hexagonal BaLa3LuSi3O13 (No. 173)
functional: r2SCAN
theoretical band-gap energy: 5.40 eV

orthorhombic Cs2LiVO4 (No. 36)
functional: G0W0@r2SCAN (with r2SCAN's spin-orbit coupling added)
theoretical direct bandgap Eg,dir (G0W0 with SOC): 6.81 eV
theoretical difference between the direct and fundamental band gaps (G0W0+SOC): 0.03 eV

Ca3La3Bi2Te4 (P-3m1), (01-14) surface
functional: r2SCAN+rVV10
work function Φ: 3.05 eV

orthorhombic CuO (No. 66), temperature: 300
functional: Boltzmann equation in PET-MAD, on a structure that the potential relaxed and DFT didn't
average κL at 300 K (MLIP, BTE): 32.28 W m⁻¹ K⁻¹
lattice thermal conductivity (LTC) along the highest-LTC direction, MLFF-based BTE, 300 K: 37.13 W m⁻¹ K⁻¹
lowest directional lattice thermal conductivity at 300 K from the Boltzmann transport equation with a machine-learning interatomic potential: 25.84 W m⁻¹ K⁻¹
MLIP-based Boltzmann-transport lattice thermal conductivity anisotropy (highest/lowest direction) at 300 K: 1.44
direction-averaged LTC in the isotopically pure limit at 300 K (MLP-based phonon BTE): 32.89 W m⁻¹ K⁻¹
mean frequency-normalised phonon linewidth at 300 K from MLIP-based Boltzmann transport: 1.31 %
observed: CuO (C2/c): thermal conductivity = 17.7 W/(m K) (ceramic, 311 K, bulk density 6.76 g/cm3)